compound	symmetry	functional	remark	formation enthalpy [eV per atom]
NbW3Te8	Pm	DFT (LDA)	doubtful: it includes the strain energy of another functional's geometry	-0.20
WReSe2Te2	P-6m2	DFT (LDA)	doubtful: it includes the strain energy of another functional's geometry	-0.08